Calculated properties

CdSn$_{5}$Se$_{6}$ (space group Cmm2, orthorhombic); LDA; average volume per atom 25.5 Å³ per atom
LiCdAuSn (space group F-43m); r²SCAN; average volume per atom 19.2 Å³ per atom